First-principles data

compound  space group  theory  reflectivity at 450 nm [%]  reflectivity at 550 nm [%]  reflectivity at 633 nm [%]  reflectivity at 650 nm [%]
LaPt2Zn  R-3m  DFT-r2SCAN  54  48  54  55
LaAu3Zn9  C2/m  DFT-r2SCAN  61  65  69  70
ScIrCuSn  #216  DFT-r2SCAN  46  44  45  49
Sc4Ge2O  #139  DFT-r2SCAN  41  46  42  42
Zr2FeCo  #123  DFT-r2SCAN  51  51  51  51
LaZn2AlGe  P4/nmm  DFT-r2SCAN  54  54  54  54
Ca2Au7  Cmcm  DFT-r2SCAN  51  63  69  70
ScIr4B  #191  DFT-r2SCAN  56  63  65  65
MgAu6Sb  P4/mmm  DFT-r2SCAN  61  68  74  75
Mg3Ag  #59  DFT-r2SCAN  83  81  81  81
In2Se  #12  r2SCAN+rVV10  58  55  50  50
Pt2HfGe  Cmcm  DFT-r2SCAN  50  50  48  47